{"compound": "adsorbed Al(CH3CH(CH2)CH3)F2 on γ-TiAl(110) with Al termination", "method": "r2SCAN+rVV10//rev-vdW-DF2", "remark": "the same calculation in rev-vdW-DF2 missed its lab check on binding energies; the slab's lower magnetic state isn't used", "harmonic ΔG_ads at 200 °C, 10 Pa [eV]": -0.91, "harmonic ΔG_ads at 300 °C, 10 Pa [eV]": -0.63, "harmonic ΔG_ads at 400 °C, 10 Pa [eV]": -0.35}
{"compound": "wurtzite aluminum nitride", "system": "indium dopant on an aluminum site (In_Al), electrically neutral", "method": "DFT-r2SCAN", "off-centre shift of indium relative to the lattice site [Å]": 0.00}
{"compound": "AlH2(hfac) adsorbed on the Rh(111) surface", "system": "hfac: hexafluoroacetylacetonate", "method": "detailed balance with unit sticking on optB88-vdW//rev-vdW-DF2", "remark": "the same calculation in rev-vdW-DF2 missed its lab check on binding energies; some starts fell apart, so it may be short-lived", "lg(k_des/s⁻¹) at T = 200 °C": -12.1, "lg(k_des/s⁻¹) at T = 300 °C": -6.6, "lg(k_des/s⁻¹) at T = 400 °C": -2.8}
{"compound": "gaseous POCl", "system": "name: chlorooxophosphorus", "method": "ωB97M-V//ωB97X-D3(BJ)", "P 3p contribution to the orbital occupied by the extra electron at the optimized anion geometry [%]": 68, "O 2p contribution to the orbital occupied by the extra electron at the optimized anion geometry [%]": 23, "Cl 3p contribution to the orbital occupied by the extra electron at the optimized anion geometry [%]": 5, "fraction of the excess-electron orbital not spanned by the occupied free-atom shells at the anion equilibrium geometry [%]": 4, "RMS radius of the excess-electron orbital in the relaxed anion [Å]": 1.7}
{"compound": "O_i in a-InGaZnO4", "system": "charge -1, with O bonded to Ga at 2.08 Å, Zn at 2.11 Å, In at 2.17 Å, In at 2.49 Å", "method": "DFT-r2SCAN", "remark": "a learned potential made the glass", "net Bader charge of that oxygen atom [e]": -1.03}
{"compound": "molybdenum mononitride", "space_group": "Pnma, No. 62", "system": "cobalt hopping between interstitial positions, lattice constants b < c < a", "method": "DFT-r2SCAN", "net atomic charge of Co from Bader analysis, lowest-energy state [e]": 0.28, "Co magnetic moment in the lowest-energy configuration [Bohr magnetons]": 0.0, "ΔV_rel (ground state) [Å³]": 11.5, "minimum Co-N distance in the ground state [Å]": 1.80}
{"compound": "gas-phase reaction InI3 + HF → InFI2 + HI", "method": "CCSD(T)//PBE0-D3(BJ)", "remark": "not checked against measurements", "ΔH_298K for the reaction [kJ/mol]": 88.7}
{"compound": "IrAl", "space_group": "Pm-3m, No. 221", "system": "free-standing wire, 0.48 nm across and running along [100],, Al2Ir2 per period, 4 atoms in total", "method": "DFT-r2SCAN", "remark": "magnetic here, unlike the bulk, perhaps spuriously", "density of states at the Fermi level [states/(eV atom)]": 0.218}
{"compound": "slab model of the orthorhombic Pca21 HfO2 (001) surface (free-standing, 5 cation layers)", "system": "without surface passivation, polar axis along [001], surfaces designated by the film's polarization as cut", "method": "r2SCAN+rVV10", "remark": "not checked against measurements; the film left that phase as it relaxed, and what it became depends on the search", "surface excess stress per side of the slab, parallel to the 5.01 Å cell axis (negative if compressive) [N/m]": 0.32, "excess stress per surface transverse to the 5.01 Å cell edge (positive values tensile) [N/m]": 5.28, "unsigned excess shear stress τ per film face along the cell's 5.01 Å side [N/m]": 0.91}
{"compound": "formation of [WO3(O2)]²⁻ from [WO4]²⁻ and H2O2 in aqueous solution with release of H2O", "system": "ligand, in any protonation state: peroxide", "method": "ωB97M-V/C-PCM//B3LYP-D4 with no outer waters", "remark": "not checked against measurements, and ωB97M-V/SMD's mean absolute error on binding constants is 8.1 log units", "base-10 logarithm of the equilibrium constant at 25 °C": 4.1}
{"compound": "monoclinic Hf0.5Zr0.5O2, space group P21/c", "system": "epitaxial constraint: polar phase (101), biaxial strain +3%, orientation of lowest energy for this phase, 1 SQS, Hf16Zr16O64", "method": "DFT-r2SCAN", "remark": "not checked against measurements", "shortest axis of the pseudocubic unit cell [Å]": 5.019, "second-longest pseudocubic lattice parameter [Å]": 5.160, "longest cell edge in the pseudocubic setting [Å]": 5.202}
{"compound": "CH4 adsorbed on bare Ti(0001)", "system": "coverage 0.84 per nm², intact", "method": "r2SCAN+rVV10", "remark": "the slab's magnetism is unchecked; the slab's magnetism is probably much exaggerated", "change in work function on adsorption (ΔΦ) [eV]": -0.14, "absolute Hirshfeld spin moment of the adsorbate [Bohr magnetons]": 0.16}
{"compound": "a-SiO2 (1 OH per 6 Si, Si36O75H6 supercell)", "system": "one H2O molecule, saddle point at a single cell's diffusion bottleneck, in an Si7O7 ring, centered 1.8 Å from the closest atom of the guest-free glass, closest contact d(H–O) = 1.76 Å", "method": "r2SCAN+rVV10", "remark": "the glass is a bond-switching model; a lower path may be missing", "7th highest harmonic frequency of the guest (host atoms fixed) [cm^-1]": 490, "8th highest harmonic frequency of the guest (host atoms fixed) [cm^-1]": 400}
{"compound": "alpha-quartz SiO2", "space_group": "P3221", "system": "interstitial B, charge +3, C2 symmetry, local vibrational mode: the highest of 4, in a phonon gap", "method": "DFT-r2SCAN", "remark": "its lab check passed, but had no case like this", "Δω_harm (¹¹B→¹⁰B at defect B) [cm^-1]": 14.0}
{"compound": "bare Cu(111)", "system": "Zn atom (in ClZn; bonded to Cl, and to 3 Cu of the surface) of reacted ZnCl2 (split into ClZn (on Cu) and Cl (on Cu)), coverage 1.14 per nm²", "method": "r2SCAN on r2SCAN+rVV10 geometries", "remark": "other products may be lower", "ground-state Bader charge of Zn [e]": 0.59, "Bader charge of Zn with the core hole (hole charge included) [e]": 0.84, "adsorbate Bader electron gain in the core-hole state (overstates charge transfer)": 0.77}
{"compound": "surface reaction CH2CO* → CH2C* + O* on the Si-terminated IrSi(011) surface (axes b < a < c)", "method": "rev-vdW-DF2", "C-O bond length in the transition state (breaking bond) [Å]": 2.17, "abs(ν_imag) at the TS, rigid slab [cm^-1]": 85, "net atomic Bader charges summed over the adsorbate in the transition state [e]": -2.14, "change in forward activation energy on including zero-point energy [eV]": -0.06}
{"compound": "gaseous GaMe2(NH3)", "system": "name: amminedimethylgallium", "method": "B2GP-PLYP-D3(BJ)//ωB97X-D3(BJ)", "remark": "not checked against measurements", "vertical ionization energy [eV]": 5.96, "IP_ad [eV]": 4.86, "electron affinity (vertical) [eV]": 0.13, "adiabatic electron affinity EA_ad (anion fragments into a weakly bound complex) [eV]": 0.59, "vertical detachment energy of the anion (weakly bound fragments) [eV]": 1.44}
{"compound": "alpha-gallium oxide", "space_group": "R-3c, No. 167", "system": "phosphorus dopant on an oxygen site (P_O)", "method": "r2SCAN with HSE06 band edges", "remark": "this method missed its lab check", "highest thermodynamically stable charge state [e]": 7, "lowest stable net charge [e]": -1}
{"compound": "single gas-phase pair of neutral S and Pd atoms", "system": "pair energy minus the sum of the isolated-atom energies, lowest state found", "method": "scalar-relativistic ωB97M-V", "remark": "not checked against measurements", "pair potential V(r) at r = 1.2 Å [eV]": 38.00, "pair potential V(r) at r = 1.3 Å [eV]": 22.87, "pair potential V(r) at r = 1.4 Å [eV]": 13.24, "pair potential V(r) at r = 1.5 Å [eV]": 7.025, "pair potential V(r) at r = 1.6 Å [eV]": 3.037, "pair potential V(r) at r = 1.8 Å [eV]": -0.982}
{"compound": "4H-silicon carbide", "system": "boron–fluorine complex (B_Si–F_C), charge-state-specific ground-state geometry", "method": "DD-r2SCAN", "remark": "not checked against measurements", "lowest eigenvalue of the elastic dipole tensor in charge state +2, with the Fermi level at the VBM (positive for lattice expansion) [eV]": -11.0, "intermediate principal value of the force dipole tensor (elastic dipole, positive for dilation of the crystal) in the +2 charge state, EF at the valence band top [eV]": -6.3, "largest principal value of the elastic dipole tensor in charge state +2 with the Fermi level at the VBM (positive for lattice expansion) [eV]": 6.3}
{"compound": "CCHCHCHCCC(ads) → CCHCHCHC(ads) + C2(ads) on mixed-terminated (Al/Ni) NiAl(110)", "method": "harmonic transition-state theory on rev-vdW-DF2", "remark": "this method missed its lab check on barriers", "log10 of the forward rate constant in s⁻¹ at 200 °C": 2.8, "log10 of the forward rate constant in s⁻¹ at 300 °C": 4.6, "log10 of the forward rate constant in s⁻¹ at 400 °C": 5.9, "base-10 logarithm of the per-site reverse rate constant in s⁻¹ at 300 °C and unit coverages": 3.2}
{"compound": "polar orthorhombic HfO2 (space group 29) with cation-site Ca at 3.12% and compensating O vacancies on 1.56% of the O sublattice", "system": "(111)-oriented film, ε = -1% (biaxial), one Hf31CaO63 special quasirandom structure, monodomain, x1 along the long cell axis, x3 along P referenced to fluorite", "method": "DFT (LDA)", "remark": "not checked against measurements", "piezoelectric modulus d33,f of a laterally clamped film along the surface normal [pm/V]": -2.05}
{"compound": "gas-phase dissociation TaCl5(NHMe2)⁺ (in loosely held pieces) → TaCl4(NHMe2) + Cl⁺", "method": "ωB97M-V//ωB97X-D3(BJ)", "remark": "not checked against measurements", "D(0 K) [eV]": 7.52}
{"compound": "Rh_4 on NH-terminated TiN(111), NH filling every site of the next N layer", "system": "most stable structure located, not reacted with the substrate", "method": "DFT-PBEsol", "remark": "the same calculation in r2SCAN+rVV10 missed its lab check; rests on an intact structure that is metastable against reacting with the surface; an idealized termination", "Eb/n relative to isolated adatoms (positive = attractive) [eV]": 0.29, "formation energy per atom relative to the bulk metal [eV]": 2.75, "cluster binding energy per atom with respect to atoms in vacuum (> 0 if bound) [eV]": 3.93, "dissociation energy into adsorbed 2-atom and 2-atom clusters [eV]": 1.56}